tetragonal CuNb₂O₆ [P4₂/mnm] by HSE06 → formation energy per atom -2.25 eV per atom
LiSbS2 [Pnma] by MACE-MPA-0+D3(BJ) (machine-learned potential) → formation energy per atom -0.81 eV per atom
rhombohedral MgIn₂CdCl₆ [R3] by PET-OMAD-S (machine-learned potential) → formation energy per atom -1.19 eV per atom
NaTe3 [C2/m] by AM05 (remark: doubtful: it includes the strain energy of another functional's geometry) → formation energy per atom -0.31 eV per atom; vs experiment: NaTe3 (P-3c1): formation enthalpy = -210.6 kJ/mol
trigonal SrWF₆ [P312] by r²SCAN → formation energy per atom -3.04 eV per atom
cubic AuCuSb [F4̄3m] by r²SCAN → formation energy per atom 0.04 eV per atom
trigonal Fe₇SnAl₄ [P3̄m1] by HSE06 → formation energy per atom -0.06 eV per atom
tetragonal Ta₄NbGa₃ [I4/mmm] by GGA-PBEsol → formation energy per atom -0.15 eV per atom
triclinic PtPdSe₃S [P1̄], P-1 order with 42% unlike pairs by r²SCAN-L (remark: doubtful: it includes the strain energy of another functional's geometry) → formation energy per atom -0.33 eV per atom
rhombohedral Zr₄C₂AsO [R3̄m] by GGA-PBEsol → formation energy per atom -1.44 eV per atom
trigonal CsKZn₂As₂ [P3̄m1] by HSE06 → formation energy per atom -0.54 eV per atom
trigonal Ba₃Nb₂TiO₉ [P3̄m1] by HSE06 → formation energy per atom -3.02 eV per atom
Li2InAlSSe3 [P1] by PET-OMat-S (machine-learned potential) → formation energy per atom -1.02 eV per atom
HfPd6Ag [Amm2] by PET-OMat-S (machine-learned potential) → formation energy per atom -0.48 eV per atom
orthorhombic PbSn₃TeSe₃ [Amm2] by GGA-PBEsol → formation energy per atom -0.41 eV per atom
trigonal CsLiHgF₆ [P3̄1c] by GGA-PBEsol → formation energy per atom -1.79 eV per atom